According to DFT-HSE06, oxygen interstitial (O_i) in a-In-Ga-Zn-O with In:Ga:Zn = 1:1:2 (at a site where it rests at charge 0 as a peroxide ion, with O bonded to Zn at 1.96 Å, In at 2.16 Å, and O bonded to Zn at 2.00 Å, Zn at 2.25 Å, Fermi level at the conduction band minimum, against ½O2) (remark: a learned potential made the glass; not checked against measurements, and a related check on crystals missed; one site in one model) has a formation energy (charge 0) of 0.89 eV and a formation energy (charge -2) of -0.78 eV. According to LAK on r²SCAN geometries, a Ga atom (bonded to 4 O; 2.88 Å from the defect) at interstitial H (charge +1; as a hydroxyl; nearest metals Zn at 2.4 Å, Zn at 2.5 Å, Zn at 2.7 Å, Ga at 2.9 Å and In at 2.9 Å) in amorphous InGaZnO_x (In/Ga/Zn molar ratio 1/3/6) (remark: such values missed their lab check; a learned potential made the glass; the sign means little, as η is near 1) has a quadrupole coupling C_Q of ⁷¹Ga of -16.7 MHz. According to PBEsol on r²SCAN+rVV10 geometries, a vacancy of Pb at the head-to-tail 90° domain wall on (101) in tetragonal PbTiO3 (defect at (0, 0, 0) in the nonpolar prototype cell, charge -2, areal density on the wall of 1 per 89 Å²) (remark: not checked against measurements; a lower bound) has a barrier for the same area of wall without the defect of 0.047 eV. At the DFT-PBEsol level, interstitial Cl in Al2Ca [Fd-3m] (remark: not checked against measurements) shows a formation energy relative to that of Cl's most stable site (extreme Al-rich limit, where a native defect costs no energy) of 1.08 eV, a formation energy relative to that of Cl's most stable site (extreme Ca-rich limit, where a native defect costs no energy) of 1.53 eV and a formation energy relative to that of Cl's most stable site (chemical potentials midway between their two extremes) of 1.02 eV. According to LC-ωPBE-D3(BJ)/SMD//B3LYP-D4, the cleavage of the Si–N bond of the silicon nitride cluster model Si(OH)F₂-NHSiH₃ by H₃PO₄ in aqueous solution (associative pathway, 3 additional explicit waters, etchant concentration 1 mol/L) (remark: this method missed its lab check; no saddle was found, so a constrained structure stands in for it) has a Gibbs energy of the third transition state relative to the separated reactants (Si-N breaks, 25 °C) of 18.7 kJ/mol. According to BEEF-vdW on rescaled rev-vdW-DF2 geometries, H diffusion into the Pd(111) surface (H areal density 1.7 nm⁻², initial state: most stable surface site, final state: most stable subsurface site no deeper than 2.15 Å) has an overall barrier (without zero-point energy) of 0.33 eV. According to DFT-HSE06, N on O's site in amorphous In-Ga oxide (In:Ga = 2:1) (at an O site originally bonded to Ga at 1.86 Å, Ga at 1.94 Å, In at 2.26 Å, Fermi level at the conduction band minimum, against ½N2 and ½O2) (remark: a learned potential made the glass; not checked against measurements, and a related check on crystals missed; one site in one model) has a formation energy (charge +1) of 4.85 eV and a formation energy (charge -1) of 3.86 eV. At the a collision-limit estimate on CCSD(T)//PBE0-D3(BJ) with Lindemann falloff level, the gas-phase reaction AlF2I → AlFI + F (remark: not checked against measurements) shows a log10 of an upper bound on the rate constant in s⁻¹ (300 °C, in 100 Pa of N2) of -43.7. At the HSE06 (partly with r²SCAN force constants) + T-matrix and Boltzmann transport level, Ca on Zn's site in ZnInGaO4 [R3m] (ordered model, neutral, 1e20 defects/cm³) (remark: the same calculation in r2SCAN missed its lab check; the real, disordered material conducts heat much less well) shows a mean phonon-defect scattering rate (0.5 THz) of 0.021 ns⁻¹, a mean phonon-defect scattering rate (1 THz) of 0.27 ns⁻¹, a mean phonon-defect scattering rate (1.5 THz) of 1.7 ns⁻¹, a mean phonon-defect scattering rate (2 THz) of 3.8 ns⁻¹, a mean phonon-defect scattering rate (3 THz) of 28 ns⁻¹ and a mean phonon-defect scattering rate (4 THz) of 13 ns⁻¹. At the rev-vdW-DF2 level, Hf_Mo in free-standing monolayer 2H-MoTe₂ (remark: a lower bound, as the guest's own compounds aren't counted; not checked against measurements) shows a formation energy when neutral (Mo-rich, with Hf from hcp Hf) of -0.52 eV and a formation energy when neutral (Te-rich, with Hf from hcp Hf) of -1.05 eV. According to harmonic transition-state theory on r²SCAN+rVV10//rev-vdW-DF2, Zn(C₂H₅)₂* + MoF₆* → Zn(C₂H₅)₂F* + MoF₅* on Mo(110) (remark: the same calculation in rev-vdW-DF2 missed its lab check on barriers; a bond is so stretched that an adsorbate may be little more than its pieces; the path may rise further; only an estimate, as no saddle converged; further bonds break past the saddle) has a log10 of the backward rate constant in s⁻¹ (300 °C, per site at unit coverages) of -2.2. At the rev-vdW-DF2 level, the atomic H adsorbate on the Ir(111) slab (hydrogen overlayer of 10.3 atoms/nm² (6 per cell), most loosely bound atom at its most stable binding site, others left adsorbed) shows a height of H above the clean surface's top atoms of 1.67 Å, a distance from H to the nearest Ir of 1.60 Å, a distance from H to the nearest other H of the layer of 2.08 Å and a Bader charge of H of -0.02 e. At the r²SCAN with HSE06 band edges level, Hf on Si's site in β-Si3N4 [P63/m] (remark: a further charge may be stable) shows a highest stable charge of 0.00 e. According to r²SCAN+rVV10, AlMe3 adsorbed on hydroxylated hexagonal La2O3(0001), with 10.0 OH per nm² (coverage 0.83 per nm², intact) (remark: not checked against measurements; one of several forms of this termination; the surface is metastable, as it has a lower form; a bond of the surface opens) has an adsorption energy (against half a free Al2Me6 molecule) of -1.77 eV. According to DFT (LDA), a parallel bilayer of InSe in AbbA BccB stacking (sites lettered from the bottom, anions in capitals, doped by two symmetric gates, carriers at 300 K, atoms held fixed) (remark: not checked against measurements) has a share of the carriers on layer 1 from the bottom with 0.3×10¹³ electrons per cm² of 0.48, a share of the carriers on layer 2 from the bottom with 0.3×10¹³ electrons per cm² of 0.52, a share of the carriers on layer 1 from the bottom with 1×10¹³ electrons per cm² of 0.49, a share of the carriers on layer 2 from the bottom with 1×10¹³ electrons per cm² of 0.51, a share of the carriers on layer 1 from the bottom with 3×10¹³ electrons per cm² of 0.49 and a share of the carriers on layer 2 from the bottom with 3×10¹³ electrons per cm² of 0.51. At the r²SCAN+rVV10 level, the reaction NH3(g) → NH2* + H* (dissociative adsorption) at the two atoms of one dimer (bare Si and bare Si) on clean silicon (001) surface with a 2×1 reconstruction (lateral cell area of 2.36 nm²) shows a zero-point correction to the activation barrier (from the adsorbed state) of -0.20 eV, a zero-point correction to the transition-state energy (relative to the separated reactants) of -0.06 eV, a zero-point correction to the adsorption energy before reaction of 0.14 eV and a zero-point correction to the reaction energy (from the separated reactants to the product) of 0.00 eV. At the ωB97M-V//r²SCAN+rVV10 level, the reaction Mn* + Cl* + Hacac(g) → Mn(acac)* + HCl(g) at a top Mn atom (originally bonded to 5 Cl) on MnCl₂(101̄4) (A = 1.58 nm² per surface cell) (remark: not checked against measurements) shows a reaction energy of the ligand's uptake of 0.09 eV. According to DFT-HSE06, oxygen vacancy in amorphous In–Ga–Zn–O (In:Ga:Zn = 10:1:1) (simulation cell of 177 atoms, sample ID 7) (remark: a learned potential made the glass; not checked against measurements; the highest saddle's energy is only estimated; corrected for the glass's own relaxation) has a long-range migration barrier from the deepest site (charge +2) of 1.16 eV. According to ωB97M-V/SMD//B3LYP-D4, the aqueous cleavage of the Si-Si bond of SiH2-SiH2 in the ring SiH2(SiH2)3 (a cluster model of amorphous silicon) by HF (associative pathway, 3 additional explicit waters, etchant concentration 1 mol/L) (remark: this method missed its lab check) has a gas-phase electronic part of the Gibbs energy barrier at 25 °C of 82.3 kJ/mol, a continuum solvation part of the Gibbs energy barrier at 25 °C of -59.8 kJ/mol, a zero-point part of the Gibbs energy barrier at 25 °C of 3.7 kJ/mol, a thermal enthalpy part of the Gibbs energy barrier at 25 °C of 1.2 kJ/mol and an entropic (-TΔS) part of the Gibbs energy barrier at 25 °C of 46.0 kJ/mol. According to LAK on r²SCAN geometries, a Ga atom (neighbours O at 1.80, 1.85 and 1.87 Å; nearest metal Zn at 2.78 Å; 1.67 Å from the defect) with the most spin in its sphere at an O vacancy (charge +1; the missing O was bonded to 2 In and 1 Ga; nearest metals Ga at 1.7 Å, In at 2.2 Å, In at 2.4 Å, Ga at 3.2 Å and Zn at 3.4 Å) in amorphous InGaZnO_x (In/Ga/Zn molar ratio 3/1/2) (remark: not checked against measurements; a learned potential made the glass; it may ionize in a larger cell; the isotropic part lacks core polarization; this form is never the stable one in HSE06) has an isotropic ⁶⁹Ga hyperfine coupling of 1267 MHz, a principal ⁶⁹Ga hyperfine value (smallest in size) of 1202 MHz, a principal ⁶⁹Ga hyperfine value (middle in size) of 1205 MHz and a principal ⁶⁹Ga hyperfine value (largest in size) of 1393 MHz. At the PBE0-D3(BJ)/SMD//B3LYP-D4 with no outer waters level, the aqueous conversion of [WO₃(O₂)]²⁻ to [WO(O₂)₂(OH)₂]²⁻ by uptake of one neutral H₂O₂ molecule (ligand, in any protonation state: peroxide) (remark: not checked against measurements, and ωB97M-V/SMD's mean absolute error on binding constants is 8.1 log units) shows a log10 of the equilibrium constant at 25 °C of 1.1. At the r²SCAN+rVV10 level, H2O adsorbed on a full inhibitor layer of aniline (bound by aniline → C6H6N* + ½ H2; 2.0 per nm²) on bare W(110) surface (slab cell with a surface area of 1.48 nm²) (remark: this method missed its lab check on layers' densities and losses; includes a rearrangement of the surface) shows a molecular adsorption energy (negative if bound) of -0.79 eV. According to PBE0-D3(BJ)//ωB97M-V, the gas-phase reaction Hf(vinyl)4 → HfH(vinyl)3 + C2H2 (remark: not checked against measurements; the saddle lies below the separated products) has an activation enthalpy at 298 K (one step) of 179.3 kJ/mol. According to r²SCAN on PBEsol geometries, randomly distributed substitutional B on Si sites in moly disilicide [No. 139] (12.2 defects per 100 lattice sites, i.e. 18% of the Si sublattice) has a density of states at the Fermi level of 0.31 states/(eV atom).